DFT results

formula; space group; method; result
Ti15FeC16; Im-3m, No. 229; r²SCAN; cell volume per atom 10 A^3/atom
NbOF; R-3, No. 148; r²SCAN; "largest site-resolved magnetic moment 0.11 μB; saturation magnetic polarisation J_s 0.10 T; unsigned degree of spin polarisation at E_F 4 %; energy by which FM order is favored over the best competing order 8 meV per magnetic atom"
ordered Ag3AuTe1.5S0.5; R32, No. 155; r²SCAN+rVV10; formation energy -0.1 eV/atom
HfRu2Se6; P3m1, No. 156; r²SCAN+rVV10; net magnetization 0.0 μ_B/atom
Ag2GaAlO4; R-3m; r²SCAN; computed direct band gap 1.65 eV
Cs2ZnOF2; Cmcm, No. 63; HSE; "computed direct band gap 3.71 eV; computed fundamental gap including spin–orbit effects 3.71 eV"
InTiN2; R3m; r²SCAN; formation energy -1.0 eV/atom
Al2HfN3; P6_3/mmc, No. 194; r²SCAN; net magnetization 0.0 μ_B/atom